DFT results

r2SCAN predicts that orthorhombic sodium vanadium arsenide Na₂VAs₂ (Ibam) has a me* of 0.37 mₑ.

r2SCAN+rVV10 gives C10H10CuN2O6P2 (P-1) a me* of 21.00 mₑ.

r2SCAN+rVV10 predicts that Tl3AcNp2Te6 (C2/m) has a me* of 1.20 mₑ.

r2SCAN+rVV10 predicts that RbSrPS4 (P21/m) has a me* of 0.84 mₑ.